Simulation summary

| Crystal | Space group | Theory | Remark | Result |
|---|---|---|---|---|
| β-thorium diarsenide | - | r2SCAN+SOC | - | formation energy -1.22 eV/atom |
| Ta2 W1 | No. 164 | LDA | without LO-TO splitting | highest zone-center phonon frequency 171 cm-1 |